When the reaction O-SnI3* + H2O → O-SnI2(OH)* + HI (co-reactant's ligand exchange; following O-H* + SnI4 → O-SnI3* + HI; the grafted Sn is bonded to one O of the surface) on SiO2(101) (α-cristobalite, 4.9 single silanols/nm²) (1.63 nm² cell) is calculated with r²SCAN+rVV10 (remark: not checked against measurements), the adsorption energy prior to reaction (negative values indicate binding) is -0.88 eV, the energy of the separated products relative to the separated reactants is 0.61 eV, the reaction energy ΔE from non-interacting reactants to adsorbed products, desorption not included is 0.19 eV and the energy required to desorb the gaseous product is 0.43 eV. We ran rev-vdW-DF2//r²SCAN+rVV10 on the etch step (*Si)(*SiH)2SiBr + HBr(g) → (*Si)(*SiH)SiBr2 + *SiH2 (HBr breaking the Si-Si chain bond) on Si(110) surface with each topmost Si atom bonded to one H atom (1.25 nm² cell) (remark: not checked against measurements) and found that its pre-reaction adsorption energy (negative = favorable) is -0.23 eV and its ΔE (separated reactants → product) is 1.03 eV. When the reaction O-H* + Si2Cl6 → O-Si(SiCl3)Cl2* + HCl (first ligand exchange; SiCl3 = trichlorosilyl) on Ge(100)-(2×1), with one OH and one H on each dimer, and every OH on the same side of the row (1.28 nm² cell) is calculated with ωB97M-V//r²SCAN+rVV10 with a CCSD(T) cluster correction (remark: not checked against measurements), the adsorption energy prior to reaction, negative for binding is -0.76 eV, the overall reaction energy, from separated reactants to separated products is -0.79 eV, the product-complex energy relative to the separated reactants (products adsorbed, not yet desorbed) is -1.09 eV and the ΔE_des of the gaseous product is 0.30 eV.